Calculations on substitutional La on the Hf site (LaHf) in ferroelectric orthorhombic hafnium oxide (charge +1, spin 1, about C1 symmetry) with PBEsol on HSE06 geometries (remark: a lower, rearranged state exists; the defect's images may have set the spin's place; the electron may be partly the host's own) yield a net spin on all the Hf atoms of -0.04 electrons, a net spin on all the La atoms of 0.05 electrons and a net spin on all the O atoms of 1.99 electrons.